First-principles data

Within HSE06 hybrid DFT, the chromium selenide Cr7Se8 (space group C2/m) is found to have a magnetic moment per atom of 1.73 μB/atom.
Within PBEsol+U, the vanadium telluride VTe (space group Cmcm) (+2% biaxial strain in the (001) plane) is found to have a magnetic moment per atom of 0.00 μB/atom.
NiAg (space group Pmma) (spins alternating (010) planes) was studied in r2SCAN meta-GGA, where its magnetic moment per atom equals 0.00 μB/atom.
Within HISS, GdCoPb5 intermetallic (space group P4/mmm) (-1% biaxial strain in the (001) plane) is found to have a magnetic moment per atom of 1.28 μB/atom.